DFT results

| crystal | space group | case | theory | remark | result |
|---|---|---|---|---|---|
| TiWAl | Fmm2 | (001) surface, 7.0 Å film | PBEsol | - | DOS near EF (about ±0.2 eV) 1.396 states/eV per atom |
| WNi(110) | P4/mmm | 7.5 Å thin film | r2SCAN | - | DOS near EF (about ±0.2 eV) 0.899 states/eV per atom |
| ZrTe₂ (zirconium(IV) telluride) | P-3m1 | isolated sheet, 1 monolayer | LDA+SOC | - | DOS near EF (about ±0.2 eV) 0.366 states/eV per atom |
| NbV(100) | Cmmm | 4.8 Å thin film | PBE | - | DOS near EF (about ±0.2 eV) 1.057 states/eV per atom |
| LaSn₂ | Cmmm | - | revPBE | - | DOS near EF (about ±0.2 eV) 0.494 states/eV per atom |
| FeNiB₂ | Pmn2₁ | - | LDA | doubtful | DOS near EF (about ±0.2 eV) 0.451 states/eV per atom |
| VSi₂ (vanadium disilicide) | - | film with its surfaces parallel to the (0001) planes, around 10 angstroms thick, outermost vanadium swapped out for tantalum | LDA | doubtful | DOS near EF (about ±0.2 eV) 0.700 states/eV per atom |
| TaNbCN(11-20) | P3m1 | 6.0 Å thin film | LDA | - | DOS near EF (about ±0.2 eV) 0.554 states/eV per atom |
| PtTe | R-3m | - | rev-vdW-DF2 | - | DOS near EF (about ±0.2 eV) 0.487 states/eV per atom; ⟨vF⟩ 7.723 10⁵ m/s |
| ZrCuInBi | P4/nmm | - | WC | - | DOS near EF (about ±0.2 eV) 0.432 states/eV per atom |
| HfMoSi(010) | Pnma | 5.2 Å thin film | PBE | - | DOS near EF (about ±0.2 eV) 0.914 states/eV per atom |
| MnP-type PtGe | Pnma | - | PBE | - | DOS near EF (about ±0.2 eV) 0.257 states/eV per atom |
| 2H-niobium disulphide | - | isolated sheet, 4 monolayers | PBE+SOC | - | DOS near EF (about ±0.2 eV) 0.852 states/eV per atom |
| Zr2Si | I4/mcm | (100) surface, 6.6 Å film | LDA | - | DOS near EF (about ±0.2 eV) 0.896 states/eV per atom |
| beta′-CuZn(110) | - | 6.2 Å thin film | PBE+D3(BJ) | - | DOS near EF (about ±0.2 eV) 0.360 states/eV per atom |
| AgCu₂Al₃(110) | P2/m | 7.1 Å thin film | r2SCAN | - | DOS near EF (about ±0.2 eV) 0.249 states/eV per atom |